Simulation summary

Compound	System	Functional	Remark	Vertical CTL from q = +1 to q = 0 with respect to the Si₀.₅Ge₀.₅ VBM [eV]	E_rel (q: +1 → 0, after the vertical transition) [eV]	Offset ΔQ of the potential energy minima in the configuration coordinate diagram, +1/0 [amu^½ Å]
near-interface Ge vacancy in SiO₂/Si₀.₅Ge₀.₅(001) (Si₀.₅Ge₀.₅ pseudomorphic to Si)	in the Si₀.₅Ge₀.₅, 4.9 Å away from interface 1, site bonded to 2 germanium and 2 silicon atoms	HSE06 hybrid DFT	one site in one model; one charge is only metastable; this method missed its lab check	-0.10	0.29	7.6